Calculated properties

Calculations on Rh dissolved interstitially in amorphous silicon nitride SiN:H with 20% H (charge state +1, EF at midgap, averaged over the lowest-energy site of each cell) with PBEsol on r²SCAN geometries (remark: not checked against measurements; the glass is a bond-switching model; the glass settled further in some cells) yield a solution energy relative to bulk Rh of 1.61 eV and a solution energy referenced to the isolated Rh atom of -5.06 eV. Calculations on an O atom (bonded to 2 In and 2 Zn; 3.19 Å from the defect) at an O vacancy (charge 0; the missing O was bonded to 2 In, 1 Ga and 1 Zn; nearest metals Ga at 1.5 Å, Zn at 1.8 Å, In at 2.0 Å, In at 2.5 Å and Zn at 3.3 Å) in amorphous InGaZnO₄ quenched at 3 K/ps with r²SCAN (remark: not checked against measurements; a learned potential made the glass; with the core hole its sign may differ) yield an O 1s binding energy shift without final-state effects, relative to the O average in the defect-free film of 0.15 eV and a change in the atom's initial-state O 1s binding energy on introducing the defect of -0.18 eV. With ωB97M-V//ωB97X-D3(BJ), we obtain for the oxidative addition W(CO)₅(g) + CH₃OH(g) → WH(CH₃O)(CO)₅(g) (remark: this method missed its lab check on transition metals' reaction enthalpies) a 298 K reaction enthalpy of -17.0 kJ mol⁻¹, a Gibbs free energy change for the reaction at 100 °C and 1 bar of 39.8 kJ mol⁻¹, a Gibbs free energy change for the reaction at 200 °C and 1 bar of 55.2 kJ mol⁻¹, a Gibbs free energy change for the reaction at 300 °C and 1 bar of 70.4 kJ mol⁻¹ and a Gibbs free energy change for the reaction at 400 °C and 1 bar of 85.3 kJ mol⁻¹. With GGA-PBEsol, we obtain for Ta₅₄Si₃₆C₁₀ (amorphous) (melted and then quenched) (remark: a learned potential made the glass) a mass density of 12.1 g/cc. Calculations on formation of cyclo[C(CH₂CH₃)CH₂CH₂CH₂CH₂]* and H* from cyclo[CH(CH₂CH₃)CH₂CH₂CH₂CH₂]* on the Ru(101̄1) facet with harmonic transition-state theory on RPBE//rev-vdW-DF2 yield a log10(k_rev/s⁻¹) at 300 °C, per site at unit coverages of 6.8 and a log10 γ at 300 °C, γ = reaction probability per gas-surface collision of -15.0. Calculations on the reaction SiFI3* → SiFI2* + I* on Si-terminated NbSi2(10-12) with rev-vdW-DF2 yield a stretched Si-I bond length in the TS geometry (bond breaking) of 2.81 Å, a ν‡ (magnitude of the imaginary frequency, fixed slab) of 21 cm^-1, a net adsorbate charge at the transition state from Bader analysis of -0.35 e and a zero-point energy correction to the forward activation energy of -0.02 eV. Calculations on copper substituting for tantalum (Cu_Ta) in tantalum nitride (Ta₅N₆) (P6₃/mcm) (energetically preferred site among the inequivalent ones) with PBEsol on r²SCAN geometries (remark: not checked against measurements) yield a solution energy of Cu relative to bulk Cu and bulk Ta of 2.29 eV. With r²SCAN on HSE06 geometries, we obtain for the oxygen–fluorine complex (O_C–Fᵢ) in 4H-carborundum (4H polytype, charge 0, spin 1/2, on the quasi-cubic site of C, about Cs symmetry, nucleus: Si with 4 C at 1.87 to 1.89 Å, 2.73 Å from the atom with the most spin, mean of 2 alike) (remark: the isotropic part lacks core polarization) an isotropic part of the ²⁹Si hyperfine tensor of -6.84 MHz and an anisotropic ²⁹Si hyperfine constant b (A∥ = a + 2b) of -1.81 MHz. Calculations on interstitial H in amorphous Ga2O3 (charge -1, with H bonded to Ga at 1.58 Å, Ga at 2.06 Å, and 2.50 Å from the nearest O) with r²SCAN (remark: a learned potential made the glass; this method's wavenumbers just missed their lab check) yield a highest harmonic wavenumber of H of 1861 cm^-1 and a Bader charge of the hydrogen atom of -0.43 e. Calculations on the gas-phase reaction Ta2F10 → 2 TaF5 with RPBE//PBE0-D3(BJ) (remark: not checked against measurements) yield a 298 K dissociation enthalpy of 25.7 kJ mol⁻¹. Calculations on gaseous AlH2(NMe2) (name: (dimethylamido)dihydridoaluminium) with ωB97X-D3(BJ) yield a center–ligand internuclear distance R(Al–H) of 1.581 Å, an Al-N internuclear distance of 1.770 Å, a H–Al–H valence angle of 125 degrees and a θ(H–Al–N) of 118 degrees. Calculations on a Si atom (bonded to 4 O at 1.59 to 1.65 Å; 2.2 Å into the amorphous SiO2 from the Si/SiO2 interface at the channel's lower face) in a stack of HfO₂/SiO₂/Si(001) stack with La doping in the dielectric with PBEsol ΔSCF on HSE06 geometries (remark: atoms' shifts narrowly missed their lab check; one small model of the interface; the frozen core made Si's shifts 12% too large in test molecules; includes this model's interface dipole) yield a core-level shift (CLS) of Si 2p from its mean binding energy at interior sites of the silicon layer of 2.99 eV, a Si 2p binding-energy shift in the initial-state approximation, referenced to the mean line inside the silicon of 1.13 eV and a Si 2p binding-energy shift due to final-state effects (reference: average line inside the silicon) of 1.86 eV. With a mean-field microkinetic model on optB88-vdW//rev-vdW-DF2 (worse than guessing on published processes), we obtain for thermal ALD of WSi2 on Si-terminated tetragonal WSi2(112) from W(CO)6, then SiCl4, then H2 (doses: 10 Pa for 2 s then 100 Pa for 10 s then 100 Pa for 10 s, with 5 s purges) (remark: this model missed its lab check; growth from the precursor alone may be false; the model has no sink for the precursor's carbon, so any that stays limits growth; no growth of WSi2, with solid C favoured; that may be false, as this functional puts deposition too far uphill) a net growth per cycle of silicon at a deposition temperature of 100 °C of 0.00 atoms/nm² and a net growth per cycle of tungsten at a deposition temperature of 100 °C of 0.00 atoms/nm². With LAK + Landauer transport, we obtain for C in the asymmetric 52.2° Σ75 (3 4̄ 0)/(2 1̄1 10) boundary of a bcc Mo bicrystal (lowest-energy configuration from the search, coverage 2.69 nm⁻²) (remark: the same calculation in r2SCAN missed its lab check on pure metals' clean boundaries) a solute-induced increase in specific grain boundary resistance of 0.084 fΩ m², a resistance-area product of 1.08 fΩ m², a mean electron reflectivity seen from the (3 4̄ 0) grain of 55.5 %, a mean electron reflectivity seen from the (2 1̄1 10) grain of 54.8 % and a Landauer–Büttiker conductance per unit area of 0.5096 ×10¹⁵ S/m². With LAK on r²SCAN geometries, we obtain for an O atom (neighbours In at 2.09 Å (which has 5 O), In at 2.19 Å (6 O), In at 2.28 Å (6 O), In at 2.34 Å (5 O); 2.37 Å from the defect) at an O vacancy (charge +2; the missing O was bonded to 3 In and 1 Zn; nearest metals Zn at 2.1 Å, In at 2.2 Å, In at 2.5 Å, In at 2.7 Å and Zn at 3.4 Å) in amorphous In-Zn oxide (In:Zn = 1:1) (remark: such values missed their lab check; a learned potential made the glass) a C_Q(¹⁷O) of -3.11 MHz and a quadrupole asymmetry parameter η of 0.55. Calculations on the Σ3 (441)/(225)[11̄0] asymmetric tilt grain boundary in CsCl-type IrAl with r²SCAN yield a min. Al-Al interatomic distance, d_min of 2.38 Å, a d_min(Al-Ir) of 2.39 Å and a min. Ir-Ir interatomic distance, d_min of 2.83 Å. Calculations on interstitial O paired with Ti substituting for Al in aluminium (Fm3̄m) (separated by 4.33 Å, 1 host atom adjacent to both, 4 Al around O, 108-site supercell) with r²SCAN yield a shortest O-Al interatomic distance of 1.87 Å. With r²SCAN, we obtain for wurtzite AlN co-doped with Be (12.5% of cation sites) and Si (12.5% of cation sites) (cell and ions relaxed to zero stress, single Al₃₆Be₆Si₆N₄₈ SQS cell) (remark: not checked against measurements) a unit-cell dimension a of 3.057 Å and a lattice constant c of 4.907 Å. Calculations on the TS1 structure on the aqueous-phase pathway for Si–O scission of Si(OH)₃-OSiH₃ (a molecular model of SiO₂) by the OH⁻ anion (3 further explicit waters, etchant at 1 mol/L, associative path; at this point: Si-O forms and H transfer) with B3LYP-D4/C-PCM yield a distance between the central Si and the leaving O of 1.670 Å, an abs(ν_imag) of 203 cm^-1, a silicon–oxygen separation along the forming bond of 2.352 Å and an angle between the forming bond and the leaving-group bond of 177 degrees. Calculations on an O atom (bonded to 3 In and 1 Zn at 2.02 to 2.32 Å) in amorphous 3:1:2 indium-gallium-zinc oxide (quenched, defect-free, sample ID 5) with LAK on r²SCAN geometries (remark: such values missed their lab check; a learned potential made the glass) yield a C_Q(¹⁷O) of 1.68 MHz. With r²SCAN-D4/SMD//B3LYP-D4 with 12 explicit outer waters, we obtain for the aqueous equilibrium [Cu(H2O)6]²⁺ ⇌ [Cu(OH)(H2O)5]⁺ + H⁺ (remark: the same calculation in ωB97M-V/SMD missed its lab check; the method's mean absolute error on like measurements is 2.6 log units) a negative base-10 logarithm of the acid dissociation constant at 25 °C of 1.9. Calculations on an O atom (neighbours Ga at 1.98 Å (which has 6 O), In at 2.06 Å (5 O), In at 2.09 Å (5 O); 3.71 Å from the defect) at an O vacancy holding one H (charge +1; as H on metal; the missing O was bonded to 1 In, 1 Ga and 2 Zn; nearest metals Zn at 1.9 Å, Zn at 2.0 Å, Ga at 2.9 Å, Ga at 3.0 Å and In at 3.7 Å) in amorphous In-Ga-Zn oxide (In:Ga:Zn = 4:2:3) with LAK on r²SCAN geometries (remark: such values missed their lab check; a learned potential made the glass; includes a lasting rearrangement of the glass) yield a C_Q(¹⁷O) of 5.29 MHz and a quadrupole asymmetry parameter η of 0.69. Calculations on anatase TiO₂ co-doped with 2 In on Ti and 2 F on O sites per 8 formula units (lowest-energy arrangement identified, zero stress, space group P4̄21m) with r²SCAN+rVV10 (remark: not checked against measurements) yield an effective coordination number (ECoN) of In of 4.8, a Δr_max(In) from the ideal site of 0.11 Å, a Δr_max(O) from the ideal site of 0.41 Å and a Δr_max(F) from the ideal site of 0.52 Å. With transition-state theory on rev-vdW-DF2//r²SCAN+rVV10 (no better than guessing on published processes), we obtain for the initial uptake of tricarbonyl(trimethylenemethane)ruthenium with no inhibitor on bare Co(0001) as against amorphous SiO₂ with 4.1 × 10¹⁴ OH/cm² (gas-phase precursor at a pressure of 10 Pa) (remark: this method missed its lab check on sticking probabilities; first steps on ideal surfaces, not a film's selectivity; one patch of a glass that a learned potential made; the limits are for a further step that takes 1 s or no time; the reference surface relaxed to a lower form; the slab has a lower form; this approach missed its lab check on selectivity; uptake on Co(0001) may be too high) a log10 uptake-rate ratio, Co(0001) over SiO₂, at 250 °C (lower bound) of 7.9, a log10 uptake-rate ratio, Co(0001) over SiO₂, at 350 °C (lower bound) of 7.5, an upper bound for the uptake rate on Co(0001) relative to that on SiO₂, as log10, at 250 °C of 10.3 and an upper bound for the uptake rate on Co(0001) relative to that on SiO₂, as log10, at 350 °C of 11.6.